[r²SCAN+rVV10] Ag2GeTeS2 (Imm2, #44), (010) surface plane, Ag-terminated, with S beneath, from the bulk band edges: E_vac − E_CBM = 4.83 eV
[r²SCAN with HSE06 band edges] CuLaTeS (P2_1/c, #14), substitutional Mg on the La site, at the chemical potential limit most favorable to the defect: defect formation energy at the valence band maximum (q = 0) = 1.57 eV, defect formation energy at the valence band maximum (q = -1) = 1.59 eV
[HSE06 hybrid DFT] Sr3(AsO4)2 (R-3m), (0001) surface, ending in Sr over 3 O, from the bulk band edges: IP = 5.71 eV
[r²SCAN+U] SrV2O10As2 (P2_12_12_1, #19), (011) surface plane, terminated by O3As (out of O5As), with O, As (out of OAs2) and O beneath, from the bulk band edges: IP = 6.28 eV
[r²SCAN+rVV10 with HSE06 band edges] CdSnSbP (Cc), Sn vacancy, in the growth that favours it most: defect formation energy at the valence band maximum (q = +2) = 1.68 eV, defect formation energy at the valence band maximum (q = +1) = 1.68 eV, defect formation energy at the valence band maximum (q = 0) = 1.34 eV, defect formation energy at the valence band maximum (q = -1) = 2.19 eV, defect formation energy at the valence band maximum (q = -2) = 2.98 eV
[r2SCAN meta-GGA] Ta12Li3O31 (Pm, #6): shortest Ta–O distance = 1.86 angstrom, shortest Li–O distance = 1.95 angstrom
[r²SCAN+rVV10 with HSE06 band edges] ordered Mg0.5Zn0.5Se (P3m1, #156), antisite Se on the Zn sublattice (remark: further charges may be stable): E(+2/+1) - E_VBM = 0.30 eV, E_CBM - E(+2/+1) = 2.48 eV, E(+1/0) - E_VBM = 0.75 eV, E_CBM - E(+1/0) = 2.02 eV, E(0/−2) - E_VBM = 1.95 eV, E_CBM - E(0/−2) = 0.83 eV
[HSE06 hybrid DFT] CuLaTeSe (P2_1/c, #14), (011) surface plane, Cu-terminated, with Te beneath, from the bulk band edges: IP = 4.74 eV
[HSE06 hybrid DFT] gallium mononitride, F–Sn complex (F(N)–Sn(Ga)): Eb (isolated defects minus complex) for Fermi energy at the valence band edge = -1.39 eV, Eb (isolated defects minus complex) for Fermi energy at mid-gap = -0.68 eV, Eb (isolated defects minus complex) for Fermi energy at the conduction band edge = 1.49 eV, Eb (isolated defects minus complex) for neutral defects = 1.49 eV
[r²SCAN with HSE06 band edges] alpha-trisilicon tetranitride (P31c, #159), substitutional Al on the Si site, Wyckoff site 6c, atomic coordinates 0.09, 0.83, 0.29 (remark: further charges may be stable): ZPL position for electron capture by a center of charge 0 = 5.02 eV, E_rel (e⁻ capture at q = 0) = 0.76 eV, average phonon energy for electron capture in charge state 0 = 91 meV, lower bound to the Huang-Rhys S factor for electron capture at a centre in charge state 0 = 8.3, classical barrier height Eb for radiationless electron capture at defect charge 0 = 5.99 eV, emission peak energy for radiative electron capture in charge state 0 = 4.26 eV
[PBE0] zinc-blende boron nitride, Si–Si complex (Si(B)–Si(B)): E(+2/+1) - E_VBM = 4.42 eV, E(+1/0) - E_VBM = 4.74 eV
[r²SCAN with HSE06 band edges] Ba2SrO3 (Immm), K on Ba's site (remark: further charges may be stable): emission linewidth at room temperature for electron capture by the 0 charge state = 0.51 eV
[r2SCAN meta-GGA] cubic perovskite barium bismuth oxide, (100) surface plane, terminated by half a plane of BiO2, with BaO beneath: surface energy per unit area = 0.66 J/m²
[r2SCAN meta-GGA] CaBa3Sb2O9 (C2/c, #15), (001) surface plane, terminated by half a plane of Ca, with O beneath, from the bulk band edges: IP = 4.29 eV
[RPA+ on r²SCAN's orbitals] zinc-blende boron monoarsenide, H diffusing interstitially, q=-1 (remark: r2SCAN's own value at that k-point differs by 0.32 eV from that with the cell's usual sampling, so the defect's levels disperse or its state differs; this method missed its lab check): Em (3D) = 1.09 eV
[r²SCAN with HSE06 band edges] rhombohedral AlBiO3, substitutional F on the O site, at the chemical potential limit most favorable to the defect (remark: further charges may be stable): defect formation energy at the valence band maximum (q = +1) = -1.98 eV, defect formation energy at the valence band maximum (q = 0) = 2.03 eV, defect formation energy at the valence band maximum (q = -1) = 6.71 eV